Q: What does r²SCAN+rVV10 give for bismuth selenide (space group R-3c, #167)?
A: The Bi s character of the valence band edge is 13 %.

Q: What does r2SCAN give for barium thorate (space group I4/mcm, #140)?
A: The ρ is 7.54 g/cm³, the energy above the convex hull of competing phases is 33 meV atom⁻¹ and the energy of cohesion is 6.89 eV/atom.
When BaThO3 (phase not stated) is measured, the density is 7.66 g/cm³ (given as specific gravity).

Q: What does r2SCAN give for Ba2Au (space group Pnma)?
A: The computed energy gap is 0.0 eV.

Task: estimate the r2SCAN result for CsGaO2 (space group Fd-3m, #227).
Answer: ρ 5.24 g/cm³, energy above the convex hull of competing phases 27 meV atom⁻¹ and energy of cohesion 4.26 eV/atom